First-principles data

InHg (space group #166), Sn substitutional on In, +2.4% (0001) epitaxial strain, dopant fraction 1/16 by PET-OMat-S (machine-learned potential) => energy of substitution 0.20 eV
ordered Al$_{0.75}$Ga$_{0.25}$Te (space group #121) by DFT-PBE => formation enthalpy -0.13 eV atom⁻¹
TiZr$_{2}$HfN$_{2}$ (space group #38) by PW91 => density of electronic states g(E) within roughly 0.4 eV on either side of the Fermi level 0.528 states/eV per atom
bcc Fe, (110) slab, 8.0 Å slab by MEAM (force field) => γ$_{surf}$ 2.35 J/m^2 [experimental value: Fe (δ, Im-3m): mean surface energy 2.22 J/m² (high temperature, printed temperature unit doubtful)]